Q: What does RPBE give for Cr₅Si (1 0 0) [Cmmm, no. 65] (slab: large)?
A: The OH adsorption energy (RPBE) is -1.275 eV.

Task: estimate the r²SCAN result for Bi₃Li₃O₁₀Si₂ (1 1 0) [Pc, no. 7].
Answer: surface formation energy 0.7 J/m^2

Q: What does r²SCAN give for GeMgMn [P4/nmm, no. 129]?
A: The degree of elongation of the equilibrium particle shape is 1, the equilibrium morphology flatness is 1.2, the dominant facet family's share of the equilibrium crystal shape (ECS) area is 44 %, the average surface energy of the equilibrium crystal shape is 0.978 J/m^2, the energy of formation for a particle 5 nanometres in size is -0.164 eV/atom and the sphericity of the equilibrium crystal shape is 0.93.

Q: What does the study of adsorption in BEEF-vdW (on RPBE's structures) give for Pd₃Te₂ (1 1 0) [Cmcm, no. 63]?
A: The BEEF-vdW ensemble uncertainty in the H adsorption energy is 0.10 eV, the BEEF-vdW ensemble uncertainty in the S adsorption energy is 0.16 eV and the BEEF-vdW ensemble uncertainty in the adsorption energy difference between H and S is 0.09 eV.

Q: What does r²SCAN give for RbCu2Sb2 [I4/mmm]?
A: The enthalpy of formation is -0.2 eV/atom.

Task: estimate the r2SCAN+rVV10 result for F₅Sb (1 0 0) [C2/c, no. 15].
Answer: ionisation energy 11.0 eV

Q: What does r²SCAN give for Be₂Se₃Zn [Cc, no. 9]?
A: The shear modulus is 46 GPa and the Young's modulus E is 114 GPa.

Q: What does r2SCAN+U+rVV10 give for the (110) surface of Cs2NiO2 [I4/mmm]?
A: The surface formation energy is 0.3 J/m^2.

Task: estimate the r²SCAN result for Hf₁₅O₃₂Ta [P1, no. 1].
Answer: bulk modulus B 217 GPa

Task: estimate the r2SCAN+rVV10 result for Cl₂₄CrRh₇Se₃₆ [P1, no. 1].
Answer: shear modulus 9 GPa and Young's modulus E 23 GPa

Q: What does r²SCAN give for BaGe₃O₉Zr [P6̄c2, no. 188]?
A: The enthalpy of formation is -2.5 eV/atom.

Q: What does r²SCAN give for CoHPrSb (1 0 0) [P4/nmm, no. 129]?
A: The surface formation energy is 1.1 J/m^2.

Task: estimate the the study of adsorption in HSE06+D4 (starting from r2SCAN's structures) result for GeVZr (0 0 1) [I4/mmm, no. 139].
Answer: adsorption energy ΔE_H calculated with HSE06+D4 -0.68 eV, ΔE_ads(OH) at the HSE06-D4 level -1.88 eV and HSE06+D4 adsorption energy difference ΔE_H* − ΔE_OH* 1.20 eV

Q: What does r2SCAN+U+rVV10 give for Mg₂NiO₃ [C2/m, no. 12]?
A: The magnetization M is 0.0 Bohr magnetons per atom.

Task: estimate the r²SCAN result for CdO₄Zn₃ (1 0 0) [Pmn2₁, no. 31].
Answer: surface formation energy 1.1 J/m^2

Task: estimate the HSE result for FNZr [P2₁/c, no. 14].
Answer: theoretical bandgap energy 3.3 eV

Task: estimate the r2SCAN+rVV10 result for pyrite-type CdS₂ (1 0 0).
Answer: ionisation energy 5.2 eV

Q: What does GGA-PBEsol give for CuPSe (1 1 1) [Pnma, no. 62]?
A: The surface formation energy is 0.5 J/m^2.

Task: estimate the HSE result for BeSnP2 [I-42d].
Answer: hole Fermi surface complexity factor (HSE06) 1.2, minimum effective mass of holes over all directions at the HSE06 level 0.39 m₀, HSE06-calculated hole mass mh along the highest-mass direction 0.44 m₀, minimum same-k energy spacing between the topmost valence band and the next near the valence band maximum in HSE06 0.06 eV, assured p-type complexity factor at the HSE06 level 1.2 and assured hole DOS mass mdh calculated with the HSE06 hybrid functional 0.45 m₀

Q: What does r²SCAN give for B₂CoFe₄Si (1 0 3) [I4/mcm, no. 140]?
A: The surface formation energy is 2.4 J/m^2.

Task: estimate the r2SCAN+rVV10 result for Cd₂Hg₂Te₅Zn [I4̄m2, no. 119].
Answer: enthalpy of formation -0.4 eV/atom

Q: What does r²SCAN give for B₂₄Ca₁₂O₇₂SiTi₁₁ [P1̄, no. 2]?
A: The volume is 10 Å3/atom.

Task: estimate the HSE result for Ba8Zr3Sb4O24 [P-3m1].
Answer: theoretical minimum direct energy gap 4.11 eV, density 6.59 g/cm³ and E_hull (compound itself excluded from the hull) 35 meV atom⁻¹

Q: What does r²SCAN give for Zr3SnN2 [P63/mmc]?
A: The enthalpy of formation is -1.5 eV/atom.

Q: What does HSE give for GaSiTe [R3̄m, no. 166]?
A: The theoretical bandgap energy is 1.4 eV.

Task: estimate the r2SCAN+rVV10 result for Ca₂CdSe₃ [C2/c, no. 15].
Answer: enthalpy of formation -1.8 eV/atom

Q: What does HSE give for AlCd₂CuTe₄ [I4̄2m, no. 121]?
A: The theoretical minimum direct energy gap is 1.84 eV and the theoretical band gap including spin-orbit coupling is 1.58 eV.

Q: What does HSE give for La₁₆Mo₇O₄₈S [Cm, no. 8]?
A: The volume is 16 Å3/atom.

Task: estimate the r²SCAN result for STa₆ [P1̄, no. 2].
Answer: magnetization M 0.0 Bohr magnetons per atom

Q: What does r²SCAN give for the (0001) surface of La3Cu2 [R-3]?
A: The surface formation energy is 0.8 J/m^2.

Q: What does r²SCAN give for CuPt₃Y₂ (112̄2) [P6₃/mmc, no. 194]?
A: The surface formation energy is 1.6 J/m^2.

Q: What does HSE give for O₃SeSr [P2₁/m, no. 11]?
A: The magnetization M is 0.0 Bohr magnetons per atom.